Computed values

B4 ZnO, pair made of Na substituting for Zn and an interstitial H atom, defect charge 0, Cs point symmetry; HSE06 at r2SCAN's lattice; H-O bond distance at the defect site 0.969 Å; H···A distance (A = nearest acceptor faced by the defect H, here O) 2.163 Å